Calculated properties

## R-3m CuInO2(11-20) on Pm-3m SrTiO3(110)
r2SCAN+rVV10 results
ideal work of separation: 1.46 J m-2
shortest film–substrate distance: 2.01 Å
interface dipole: 0.0708 eV

## amorphous Nb0.8Si0.2O2.4 on 4H-SiC
r2SCAN with hybrid band edges results
remark: a learned potential made the glass; this method failed a lab check: barrier for electrons
conduction-band offset ΔEc (Nb₀.₈Si₀.₂O₂.₄ minus 4H-SiC): -0.0660 eV

## ZrSiS/monolayer InSe contact
r2SCAN+rVV10 with HSE06 band edges results
remark: this method failed a lab check: a barrier's change between two contacts, against spectra
ΦBn: 0.702 eV
ΦBp: 1.71 eV

## Cd (0001)/ZnSb₂O₆ (101)
r2SCAN+rVV10 results
shortest film–substrate distance: 2.15 Å
interface dipole: -1.93 eV

## Ba₂Nb₅O₉ (001)/Cu (110), fit 3
r2SCAN+rVV10 results
ideal work of separation: 1.50 J m-2
shortest film–substrate distance: 2.02 Å
work function difference (Ba₂Nb₅O₉ minus Cu): -1.24 eV

## CaMg₂Sb₂ (101̄1) on SiC₂N₄ (111), fit 2
r2SCAN+rVV10 with HSE06 band edges results
valence-band edge of CaMg₂Sb₂ above that of SiC₂N₄: 2.84 eV
conduction-band edge of CaMg₂Sb₂ above that of SiC₂N₄: -1.55 eV

## Zr₂N₂S (0001) on Sb₂Te₃ (0001)
r2SCAN+rVV10 with HSE06 band edges results
valence-band edge of Zr₂N₂S above that of Sb₂Te₃: -0.688 eV
conduction-band edge of Zr₂N₂S above that of Sb₂Te₃: 0.531 eV

## YH₂ (111)/cubic ZrO₂ (111), fit 2
r2SCAN+rVV10 results
remark: this method failed a lab check: work of separation
ideal work of separation: 1.14 J m-2

## N₈Y₅Zr₃ (R3̄m, rhombohedral)
r2SCAN meta-GGA results
crystal density: 6.39 g cm⁻³
signed distance to the hull of all other phases (positive above): 4 meV per atom
cohesive energy Ec: 6.72 eV per atom
density of states at the Fermi energy: 0.21 per eV per atom

## Gd3Si5 on CdSe(000-1)
r2SCAN with HSE06 band edges results
remark: this method failed a lab check: a barrier's change between two contacts on one III–V crystal; this method failed a lab check: a barrier's change between two nitrides or other such compounds on Si or Ge; 4f levels left out
ΦBn: -0.695 eV
ΦBp: 2.11 eV

## Ga₄O₈Sn (C2/m, monoclinic)
an estimate of the branch point (r2SCAN) results
charge neutrality level above the VBM: 3.09 eV

## RbSmO₂ (0001)/hexagonal MoTe₂ (0001)
r2SCAN+rVV10 results
ideal work of separation: 0.288 J m-2
shortest film–substrate distance: 3.95 Å
interface dipole: -2.53 eV

## interface of GaAs with In₀.₅Al₀.₅As₀.₃₁₂₅P₀.₆₈₇₅, pseudomorphic on GaAs(110)
HSE06+SOC results
conduction-band edge of In₀.₅Al₀.₅As₀.₃₁₂₅P₀.₆₈₇₅ above that of GaAs: 0.100 eV
valence-band edge of GaAs above that of In₀.₅Al₀.₅As₀.₃₁₂₅P₀.₆₈₇₅: 0.475 eV
theoretical band gap Eg of GaAs: 1.30 eV
theoretical band gap Eg of In₀.₅Al₀.₅As₀.₃₁₂₅P₀.₆₈₇₅: 1.88 eV

## Na (110)/BAs (110)
r2SCAN+rVV10 results
shortest film–substrate distance: 2.66 Å
interface dipole: -1.79 eV

## bcc W (100)/Cu (100), fit 4
r2SCAN+rVV10 results
ideal work of separation: 4.11 J m-2
shortest film–substrate distance: 2.45 Å
work function difference (W minus Cu): -0.473 eV

## RbBr (100) on HfS₂ (0001)
r2SCAN+rVV10 with HSE06 band edges results
valence-band edge of RbBr above that of HfS₂: 0.262 eV
conduction-band edge of RbBr above that of HfS₂: 3.78 eV